[r2SCAN] nickel atom replacing aluminum at the Σ3 [1-10](111) symmetric tilt grain boundary in NiAl of CsCl type, most stable site, one antisite atom per 0.57 nm²: nearest-neighbor Ni-Ni separation around the Ni antisite = 2.34 Å, r_min(Ni-Al), measured from the antisite atom = 2.73 Å, Bader charge on the Ni antisite atom = -0.24 e, V_Voronoi of the Ni antisite atom = 11.5 Å3